DFT results

formula & symmetry & system & theory & remark & result \\
\hline
wurtzite AlN & P63mc & interstitial Pt & DD-RSH-CAM & - & distance between Pt and its nearest neighbor N in the +4 charge state 2.06 angstrom; distance between Pt and its nearest neighbor N in the +3 charge state 2.09 angstrom; distance between Pt and its nearest neighbor N in the +1 charge state 1.94 angstrom; distance between Pt and its nearest neighbor N in the 0 charge state 1.98 angstrom; distance between Pt and its nearest neighbor N in the -2 charge state 2.23 angstrom \\
gaseous Ge(vinyl)2 & - & name: divinylgermanium & ωB97M-V//ωB97X-D3(BJ) & - & multiplicity of the most stable spin state 1 \\
WSi$_2$ & I4/mmm & Ni diffusing by the vacancy mechanism, substitutional on the Si site, paired with a Si vacancy, chemical potentials limited by the elemental phases or spontaneous vacancy formation, competing compounds neglected & r2SCAN & this method missed its lab check; may not be converged with the cell's size; a lower, disordered structure isn't counted; diffusion in real samples may be far faster & activation energy for diffusion including vacancy formation in the tungsten-rich limit 2.47 eV; activation energy for diffusion including vacancy formation in the silicon-rich limit 2.94 eV \\
clean (110) surface of tungsten & - & O atom (bonded to H and C, and to W of the surface) of intact adsorbed iPrOH, 0.88 nm⁻² coverage & RPBE ΔSCF on r2SCAN+rVV10 geometries & not checked against measurements & core-level O 1s binding-energy shift (relative to O bonded to H and C in gaseous iPrOH, after adding the adsorbate-free surface's work function) -0.30 eV \\
atomic F adsorbed on Cu(100), with half a layer of Cl in fourfold hollows (c(2×2)) & - & adsorbate density 0.99 nm^-2 & vdW-DF2 & - & d$_{min}$(F_ads-Cu_surf) 2.18 angstrom \\
the gas-phase dissociative ionization e⁻ + Si(vinyl)F2 → SiF2 + C2H3⁺ + 2 e⁻ & - & - & PBE0-D3(BJ)//ωB97X-D3(BJ) & not checked against measurements & thermodynamic threshold energy at 0 K 10.93 eV \\
H-passivated Si(100)-2×1 with each dimer atom bonded to one H & - & reaction Mo(C6H6)2 → Mo(C6H6)* + C6H6, 10 Pa gas pressure, 1.18 nm² cell & transition-state theory on rev-vdW-DF2//r2SCAN+rVV10 & this method missed its lab check on sticking probabilities; a lower path may exist; a structure isn't fully relaxed; other bonds change too; the saddle covers only part of the step & log10 of the net rate per site in s⁻¹ at 150 °C, for this reaction in the absence of competing ones -11.7; log10 of the net rate per site in s⁻¹ at 250 °C, for this reaction in the absence of competing ones -9.3; log10 of the net rate per site in s⁻¹ at 350 °C, for this reaction in the absence of competing ones -7.7; log10 of the net rate per site in s⁻¹ at 450 °C, for this reaction in the absence of competing ones -6.5 \\
(101)-oriented α-cristobalite SiO$_2$ with a single-silanol surface concentration of 4.9 × 10¹⁴ cm⁻² & - & Hf atom (in C6H16HfN2; bonded to 2 N, and to 2 O of the surface) of the adsorbed product of the step O-H* + O-Hf(NEtMe)3* → (O)2Hf(NEtMe)2* + HNEtMe (earlier: Hf(NEtMe)4 binds at O-H and loses NEtMe as HNEtMe), 0.61 nm⁻² coverage & PBEsol ΔSCF on r2SCAN+rVV10 geometries & not checked against measurements; the product may have lower forms; less sure for a transition metal in a compound & ΔBE(Hf 4f7/2) vs. Hf bonded to 4 N in Hf(NEtMe)4(g) 1.60 eV \\
ZnGaInO$_4$ & P2/m & Sn-for-Ga substitution paired with an O vacancy, cation-ordered model, O sublattice site surrounded by 2 Ga + 2 Zn at 1.99 Å on average, spin moment 0 μB at charge +3 and 1 μB at charge +2, higher-energy local minimum at charge +3 & r2SCAN & one charge is never the lowest (negative U); the pair isn't bound at some charges; one charge would lose its carrier to a band; such energies were too low in their lab check & vertical PL energy, conduction band electron captured by the defect at q = +3 0.56 eV; optical ionization energy (vertical) for hole detrapping from charge +3 1.23 eV \\
the reaction BHF* → BF* + H* on Ir(211) & - & - & r2SCAN+rVV10//rev-vdW-DF2 & the same calculation in rev-vdW-DF2 missed its lab check; the saddle is mainly another motion than the bond's breaking & transition-state energy relative to the adsorbed reactant 0.04 eV \\
In-Ga-O in the amorphous phase (In:Ga at. ratio 1:5) & - & O atom (neighbours Ga at 1.83 Å (which has 3 O), Ga at 1.91 Å (5 O), Ga at 1.93 Å (5 O); 2.63 Å from the defect) at an O vacancy (charge +1; the missing O was bonded to 4 Ga; nearest metals Ga at 1.9 Å, Ga at 2.2 Å, Ga at 2.3 Å, Ga at 2.4 Å and Ga at 3.5 Å) & HSE06 on r2SCAN geometries & not checked against measurements; a learned potential made the glass; it may ionize in a larger cell; this form is never the stable one in HSE06 & one-third of the trace of the ¹⁷O hyperfine tensor -81.0 MHz; smallest-magnitude principal value of the ¹⁷O hyperfine tensor -71.0 MHz; intermediate-magnitude principal value of the ¹⁷O hyperfine tensor -72.0 MHz; ¹⁷O HFC tensor principal value of greatest magnitude -101 MHz \\
Al$_2$Cu & I4/mcm & vacancies created by randomly removing Cu atoms, 2.9 defects per 100 lattice sites, i.e. 9% of the Cu sublattice, static lattice, directionally averaged & PBEsol + Kubo-Greenwood & not checked against measurements; over 15% unsure, as the sampled cells differ; the extrapolation to zero broadening is over 20% unsure & electrical resistivity in the T → 0 limit 5.3 μΩ-cm; concentration-normalised residual resistivity of the defects 1.9 μΩ cm per % of sites \\
coincidence interface of Ir(111) with Ti-terminated TiN(111) & - & 16:13 surface unit cells, twist angle 13.9°, in-plane strain in TiN of 0.8% and 0.8% & RPBE & not checked against measurements; an idealized interface & energy per unit area to cleave the Ir just behind its interfacial layer 2.91 J/m² \\
(110) face of bare tantalum & - & ordered monolayer of the phosphonic acid C8H19O3P (R-PO(OH)2 → RPO3H* + ½ H2, R = octyl) & BEEF-vdW on rev-vdW-DF2 geometries & this kind of calculation missed its lab check & SAM packing density with the lowest energy per adsorbate (3.72 vs 4.35 vs 5.21) 4.35 molecules/nm² \\
surface vacancy on hcp Ru(10$\bar{1}$2) & - & in a larger cell of 128 sites, ideal cut, lowest-energy termination & PBEsol & not checked against measurements & formation energy relative to the bulk 0.80 eV \\
dangling bond on Si back-bonded to one Ge, one O and one Si near the interface between SiO$_2$ and Si$_{0.5}$Ge$_{0.5}$(001) strained to the Si lattice & - & 0.7 Å from interface 2 on the Si$_{0.5}$Ge$_{0.5}$ side & HSE06 & one site in one model & spin-only total magnetic moment of the supercell, charge state -1 0.00 Bohr magnetons; d$_{min}$ of the Si atom (bond to O, q = -1) 1.698 angstrom; intrinsic atomic orbital (IAO) partial charge of Si in charge state -1 0.25 e \\